Computed values

When positive charge carriers (holes) in cubic Cu₄Al (#198) is calculated with r²SCAN + SOC (remark: The undoped crystal's own electrons and holes change the coefficient by 10 μV/K or more up to 10²¹ per cm³ at 300 K, up to 10²¹ at 600 K and up to 10²¹ at 900 K, and the second set's often at heavier doping and lower temperature too. Those values hang on the overlap, and on giving electrons and holes the same relaxation time. r2SCAN can close a real gap. HSE06 gives these bands no gap), the highest power factor over relaxation time (300 K) is 0.91 ×10¹⁰ W/(m K² s), the highest power factor over relaxation time (600 K) is 0.97 ×10¹⁰ W/(m K² s) and the highest power factor over relaxation time (900 K) is 0.87 ×10¹⁰ W/(m K² s).
When positive charge carriers (holes) in tetragonal Sc₂WO₆ (#136) is calculated with HSE06 + SOC, the highest power factor over relaxation time (300 K) is 6.0 ×10¹⁰ W/(m K² s), the highest power factor over relaxation time (600 K) is 16 ×10¹⁰ W/(m K² s) and the highest power factor over relaxation time (900 K) is 25 ×10¹⁰ W/(m K² s).
When negative charge carriers (e⁻) in tetragonal Cd₅OS₄ (#119) is calculated with r²SCAN + SOC, the highest power factor over relaxation time (300 K) is 1.5 ×10¹⁰ W/(m K² s), the highest power factor over relaxation time (600 K) is 4.0 ×10¹⁰ W/(m K² s) and the highest power factor over relaxation time (900 K) is 7.1 ×10¹⁰ W/(m K² s).
We ran HSE06 + SOC on negative charge carriers (e⁻) in monoclinic PbZrO₃ (#8) and found that its highest power factor over relaxation time (300 K) is 2.7 ×10¹⁰ W/(m K² s), its highest power factor over relaxation time (600 K) is 8.3 ×10¹⁰ W/(m K² s) and its highest power factor over relaxation time (900 K) is 19 ×10¹⁰ W/(m K² s).
We ran HSE06 + SOC on negative charge carriers (e⁻) in monoclinic ordered CdGeAs₀.₅P₁.₅ (#5) and found that its highest power factor over relaxation time (with a coefficient of at least 100 microvolt per K, 300 K) is 1.2 ×10¹⁰ W/(m K² s).
When negative charge carriers (e⁻) in rhombohedral C₁₈H₆Mg₃O₁₂ (#148) is calculated with r²SCAN + SOC, the highest power factor over relaxation time (300 K) is 12 ×10¹⁰ W/(m K² s), the highest power factor over relaxation time (600 K) is 14 ×10¹⁰ W/(m K² s) and the highest power factor over relaxation time (900 K) is 14 ×10¹⁰ W/(m K² s).
When negative charge carriers (e⁻) in trigonal YMgCuP₂ (#156) is calculated with r²SCAN + SOC (remark: The undoped crystal's own electrons and holes change the coefficient by 10 μV/K or more up to 10¹⁹ per cm³ at 600 K and up to 10²⁰ at 900 K, and the second set's often at heavier doping and lower temperature too. Those values, of which some even have their sign reversed, hang on the gap, and on giving electrons and holes the same relaxation time. r2SCAN usually makes a gap too narrow. HSE06 gives these bands a gap of 0.77 eV), the highest power factor over relaxation time (300 K) is 12 ×10¹⁰ W/(m K² s), the highest power factor over relaxation time (600 K) is 39 ×10¹⁰ W/(m K² s) and the highest power factor over relaxation time (900 K) is 75 ×10¹⁰ W/(m K² s).
We ran HSE06 + SOC on positive charge carriers (holes) in cubic Lu₃TlC (#221) and found that its highest power factor over relaxation time (300 K) is 5.0 ×10¹⁰ W/(m K² s), its highest power factor over relaxation time (600 K) is 18 ×10¹⁰ W/(m K² s) and its highest power factor over relaxation time (900 K) is 32 ×10¹⁰ W/(m K² s).
We ran HSE06 + SOC on negative charge carriers (e⁻) in tetragonal ordered BaHf₀.₅Ti₀.₅O₃ (#99) and found that its highest power factor over relaxation time (300 K) is 6.0 ×10¹⁰ W/(m K² s), its highest power factor over relaxation time (600 K) is 21 ×10¹⁰ W/(m K² s) and its highest power factor over relaxation time (900 K) is 45 ×10¹⁰ W/(m K² s).
When electrons in YbI2 (P-3m1) is calculated with r²SCAN + SOC (remark: The undoped crystal's own electrons and holes change the coefficient by 10 μV/K or more up to 10¹⁸ per cm³ at 300 K, up to 10²⁰ at 600 K and up to 10²⁰ at 900 K, and the second set's often at heavier doping and lower temperature too. Those values hang on the gap, and on giving electrons and holes the same relaxation time. r2SCAN usually makes a gap too narrow. HSE06 gives these bands a gap of 2.43 eV), the highest power factor over relaxation time (300 K) is 18 ×10¹⁰ W/(m K² s), the highest power factor over relaxation time (600 K) is 49 ×10¹⁰ W/(m K² s) and the highest power factor over relaxation time (900 K) is 80 ×10¹⁰ W/(m K² s).
We ran HSE06 + SOC on positive charge carriers (holes) in monoclinic AuSn₂As₃ (#9) and found that its highest power factor over relaxation time (300 K) is 5.6 ×10¹⁰ W/(m K² s), its highest power factor over relaxation time (600 K) is 16 ×10¹⁰ W/(m K² s) and its highest power factor over relaxation time (900 K) is 26 ×10¹⁰ W/(m K² s).
When negative charge carriers (e⁻) in orthorhombic Zn₂InTaN₄ (#31) is calculated with r²SCAN + SOC, the highest power factor over relaxation time (300 K) is 3.1 ×10¹⁰ W/(m K² s), the highest power factor over relaxation time (600 K) is 8.8 ×10¹⁰ W/(m K² s) and the highest power factor over relaxation time (900 K) is 16 ×10¹⁰ W/(m K² s).
When electrons in CaGaB3O7 (Cmme) is calculated with r²SCAN + SOC, the highest power factor over relaxation time (300 K) is 3.3 ×10¹⁰ W/(m K² s), the highest power factor over relaxation time (600 K) is 8.8 ×10¹⁰ W/(m K² s) and the highest power factor over relaxation time (900 K) is 16 ×10¹⁰ W/(m K² s).
When negative charge carriers (e⁻) in cubic Rb₃ScF₆ (#225) is calculated with HSE06 + SOC, the highest power factor over relaxation time (300 K) is 3.1 ×10¹⁰ W/(m K² s), the highest power factor over relaxation time (600 K) is 8.5 ×10¹⁰ W/(m K² s) and the highest power factor over relaxation time (900 K) is 17 ×10¹⁰ W/(m K² s).
We ran HSE06 + SOC on negative charge carriers (e⁻) in gamma-GeSe (#186) and found that its highest power factor over relaxation time (300 K) is 17 ×10¹⁰ W/(m K² s), its highest power factor over relaxation time (600 K) is 52 ×10¹⁰ W/(m K² s) and its highest power factor over relaxation time (900 K) is 93 ×10¹⁰ W/(m K² s).
We ran r²SCAN + SOC on electrons in CaAu2GeSe4 (I222) and found that its highest power factor over relaxation time (300 K) is 5.4 ×10¹⁰ W/(m K² s), its highest power factor over relaxation time (600 K) is 14 ×10¹⁰ W/(m K² s) and its highest power factor over relaxation time (900 K) is 25 ×10¹⁰ W/(m K² s).
When negative charge carriers (e⁻) in tetragonal Ba₄Ti₃O₁₀ (#139) is calculated with r²SCAN + SOC, the highest power factor over relaxation time (300 K) is 8.0 ×10¹⁰ W/(m K² s), the highest power factor over relaxation time (600 K) is 17 ×10¹⁰ W/(m K² s) and the highest power factor over relaxation time (900 K) is 27 ×10¹⁰ W/(m K² s).
When positive charge carriers (holes) in tetragonal Ti₂Pt₂InBi (#122) is calculated with r²SCAN + SOC (remark: The undoped crystal's own electrons and holes change the coefficient by 10 μV/K or more up to 10¹⁸ per cm³ at 600 K and up to 10¹⁹ at 900 K, and the second set's often at heavier doping and lower temperature too. Those values hang on the gap, and on giving electrons and holes the same relaxation time), the highest power factor over relaxation time (300 K) is 11 ×10¹⁰ W/(m K² s), the highest power factor over relaxation time (600 K) is 24 ×10¹⁰ W/(m K² s) and the highest power factor over relaxation time (900 K) is 30 ×10¹⁰ W/(m K² s).
When negative charge carriers (e⁻) in tetragonal Mg₂AuGaSe₄ (#121) is calculated with r²SCAN + SOC, the highest power factor over relaxation time (300 K) is 1.5 ×10¹⁰ W/(m K² s), the highest power factor over relaxation time (600 K) is 4.2 ×10¹⁰ W/(m K² s) and the highest power factor over relaxation time (900 K) is 7.5 ×10¹⁰ W/(m K² s).
We ran r²SCAN + SOC on negative charge carriers (e⁻) in rhombohedral Zn₂P₂Se₆ (#148) and found that its highest power factor over relaxation time (300 K) is 10 ×10¹⁰ W/(m K² s), its highest power factor over relaxation time (600 K) is 33 ×10¹⁰ W/(m K² s) and its highest power factor over relaxation time (900 K) is 55 ×10¹⁰ W/(m K² s).
When positive charge carriers (holes) in rhombohedral ZnSnSbAs (#160) is calculated with r²SCAN + SOC (remark: The undoped crystal's own electrons and holes change the coefficient by 10 μV/K or more up to 10¹⁹ per cm³ at 300 K, up to 10²⁰ at 600 K and up to 10²⁰ at 900 K, and the second set's often at heavier doping and lower temperature too. Those values, of which some even have their sign reversed, hang on the overlap, and on giving electrons and holes the same relaxation time. r2SCAN can close a real gap. HSE06 gives these bands a gap of 0.24 eV), the highest power factor over relaxation time (with a coefficient of at least 100 microvolt per K, 600 K) is 16 ×10¹⁰ W/(m K² s).
We ran HSE06 + SOC on positive charge carriers (holes) in wurtzite-derived Zn₃WN₄ and found that its highest power factor over relaxation time (with a coefficient of at least 100 microvolt per K, 300 K) is 4.5 ×10¹⁰ W/(m K² s).
When positive charge carriers (holes) in triclinic BaGa₂(P₂O₇)₂ (#2) is calculated with HSE06 + SOC, the highest power factor over relaxation time (300 K) is 8.7 ×10¹⁰ W/(m K² s), the highest power factor over relaxation time (600 K) is 10 ×10¹⁰ W/(m K² s) and the highest power factor over relaxation time (900 K) is 10 ×10¹⁰ W/(m K² s).
We ran HSE06 + SOC on electrons in Ge(SO3)2 (P21/c) and found that its highest power factor over relaxation time (300 K) is 3.3 ×10¹⁰ W/(m K² s), its highest power factor over relaxation time (600 K) is 9.2 ×10¹⁰ W/(m K² s) and its highest power factor over relaxation time (900 K) is 16 ×10¹⁰ W/(m K² s).